Computed values

WC predicts that HgMgSe2 in P3m1 has an E_form of -0.69 eV per atom.